Simulation summary

formula & symmetry & case & experimental value & theory & remark & result \\
\hline
In2SbAs & P-4m2 & dilute Mn solute & - & r2SCAN+rVV10 & it replaces In & heat of solution ΔH_sol at the solubility limit 0.86 eV; change in volume on solute incorporation -11.5 Å³ per solute atom; impurity moment μ_imp 4.1 Bohr magnetons \\
monoclinic HfAu4In(0 0 1) surface & #12 & In termination above Au & - & DFT-r2SCAN & - & E_vac − EF 4.5 eV \\
GaN0.073As0.927 & #216 & random solid solution & - & DFT-r2SCAN & - & E_form -0.4 eV atom⁻¹ \\
C-type Y2O3 & - & Al–Ge complex (Al_Y–Ge_Y) & - & PBE0 & the host may rearrange around Al_Y–Ge_Y(+3) & triple donor level (2+/3+) above Ev 0.78 eV \\
trigonal CaMg2Bi2(10-10) surface & #164 & a half layer of Ca termination above MgBi, from the bulk band edges & - & r2SCAN+rVV10 & - & ionization potential (IP) 3.2 eV \\
BaSn2O3 & C2/c & K on Ba's site & - & r2SCAN with HSE06 band edges & - & acceptor level (-/0) above Ev 0.04 eV; acceptor level (-/0) below Ec 1.69 eV \\
eta-Mn3N2 & - & neutral vacant N site, N-rich conditions & - & DFT-r2SCAN & - & defect formation energy 1.6 eV \\
tetragonal IrCuZn2(1 1 1) surface & #123 & IrCuZn2 termination above IrCuZn2 & - & DFT-r2SCAN & - & outward relaxation of surface Cu atoms relative to the slab center -0.01 Å; outward relaxation of surface Ir atoms relative to the slab center -0.17 Å; outward relaxation of surface Zn atoms relative to the slab center 0.13 Å \\
tetragonal YNi2Si2(0 0 1) surface & #139 & Si termination above 2 Ni and, on the other side, Y termination above Si & - & DFT-r2SCAN & - & averaged surface energy E_surf 1.89 J/m2; azimuthally averaged mean surface stress (tensile > 0) 0.4 N/m \\
monoclinic Ca4EuO(BO3)3 & #8 & Ca diffusion via vacancies, ion charge: 2, path: the easiest that leads in all three directions & - & r2SCAN on a learned potential's paths & - & Em (3D) 1.59 eV \\
monoclinic LaTaO4 & P21/c & Ta on La's site & - & r2SCAN with HSE06 band edges & further charges may be stable & number of unpaired electrons in the +2 charge state 0.00; number of unpaired electrons in the +1 charge state 1 \\
Y2Te3 & R-3m & Te vacancy, site 6c at 0 0 0.22 & - & DD-RSH-CAM & further charges may be stable & double donor level (+/2+) above Ev 0.93 eV; double donor level (+/2+) below Ec 0.74 eV; donor level (0/+) above Ev 1.48 eV; donor level (0/+) below Ec 0.19 eV \\
Ti3NbAl2C2 & P3m1 & (0001) surface, ending in Ti over C and Nb & - & DFT-r2SCAN & - & E_vac − EF 4.6 eV \\
Ho2Si4CN6 & P21/c & Ho vacancy, site 4e at 0.17 0.07 0.91, in the growth that favours it most & - & r2SCAN with HSE06 band edges & - & formation energy (EF = Eg/2) 4.19 eV \\
orthorhombic Na2Se3 & #62 & H in an interstitial position & - & r2SCAN with HSE06 band edges & - & ZPL energy for hole capture by the 0 charge state 0.74 eV; reorganization energy for hole capture by the q = 0 defect 0.58 eV; average phonon energy for hole capture in charge state 0 14 meV; lower bound on the Huang–Rhys factor S for hole capture in charge state 0 40.3; classical energy barrier for hole capture by multiphonon emission at charge 0 0.01 eV \\
Ge-I & - & Al–H complex (Al_Ge–H_i) & - & DFT-HSE06 & - & pairing energy (energy cost of separating the pair) for p-type limit, EF = Ev 0.68 eV; pairing energy (energy cost of separating the pair) for EF = Ev + Eg/2 0.68 eV; pairing energy (energy cost of separating the pair) for n-type limit, EF = Ec 0.08 eV; pairing energy (energy cost of separating the pair) for neutral defects 1.35 eV \\
monoclinic MnTaS4 & #10 & - & - & r2SCAN+rVV10 & - & net spin moment 0.6 Bohr magnetons per atom \\
tetragonal Pt2PdSn(1 1 1) surface & #123 & Pt2PdSn termination above Pt2PdSn & - & DFT-r2SCAN & - & outward relaxation of surface Pt atoms relative to the slab center -0.07 Å; outward relaxation of surface Sn atoms relative to the slab center 0.08 Å; outward relaxation of surface Pd atoms relative to the slab center 0.03 Å \\
BaSrPt & P3m1 & - & - & r2SCAN+rVV10 & - & calculated Eg (monolayer) 0.00 eV \\
tetragonal ScZrN2 & #123 & isolated Ga impurity & - & DFT-r2SCAN & it replaces Sc & heat of solution ΔH_sol at the solubility limit 1.92 eV; change in volume on solute incorporation -2.4 Å³ per solute atom \\
Rb2K2OI2 & I4/mmm & I vacancy, in the growth that favours it most & - & r2SCAN+rVV10 with HSE06 band edges & - & E_form at the VBM (q = +1) -0.72 eV; E_form at the VBM (q = 0) 0.37 eV; E_form at the VBM (q = -1) 2.72 eV \\
V5SiC2 & I4/mcm & (001) surface, ending in half a plane of Si over 2 V & - & DFT-r2SCAN & - & isotropic surface stress f (tensile positive) 1.3 N/m \\
scheelite LuVO4(0 0 1) surface & - & 2 O termination above LuV, from the bulk band edges & - & DFT-HSE06 & - & conduction band minimum below the vacuum level 4.3 eV \\
Bi2SiO5 & Cmc21 & (100) surface, ending in half a plane of O over Bi, from the bulk band edges & - & DFT-HSE06 & - & conduction band minimum below the vacuum level 0.3 eV \\
hexagonal SiC(10-12) surface & #186 & C termination above Si (out of SiC), C, C, a half layer of Si, Si (out of SiC), SiC (out of SiC2), C, C, 2 Si, Si (out of SiC), 2 C, C, Si, 2 Si (out of Si2C) and SiC, from the bulk band edges & SiC (phase not stated): ionisation energy 6.46 eV (p-type; sum of electron affinity and band gap) & DFT-r2SCAN & - & ionization potential (IP) 6.2 eV \\
monoclinic Rb2WBr6(1 1 0) surface & #12 & RbBr3 termination above W & - & r2SCAN+U+rVV10 & - & outward relaxation of surface Br atoms relative to the slab center 0.02 Å; outward relaxation of surface Rb atoms relative to the slab center -0.24 Å \\
cubic RhSbS(2 1 0) surface & #198 & S termination above S and 2 Rh, from the bulk band edges & - & DFT-r2SCAN & - & conduction band minimum below the vacuum level 4.3 eV \\
tetragonal ordered CdSe0.5S0.5(1 1 0) surface & #122 & Cd2SeS termination above Cd2SeS, from the bulk band edges & - & DFT-HSE06 & - & ionization potential (IP) 6.5 eV \\
tetragonal La2Ni4SnSb3(0 0 1) surface & #115 & Ni termination above SnSb & - & DFT-r2SCAN & - & E_vac − EF 4.4 eV \\
Ba2Ti3O8 & C2/m & - & - & DFT-r2SCAN & - & average volume per atom 14 A^3/atom \\
triclinic Bi3SbO7 & #2 & Sb-on-Bi antisite defect, 2i site, fractional coordinates 0.26, 0.5, 0.88, growth regime where this defect forms most readily & - & r2SCAN with HSE06 band edges & further charges may be stable & formation energy (EF = Eg/2) 0.19 eV \\
diamond cubic Si & #227 & B–Cr complex (B_Si–Cr_i) & - & DFT-HSE06 & - & donor level (0/+) above Ev 0.08 eV; donor level (0/+) below Ec 1.06 eV \\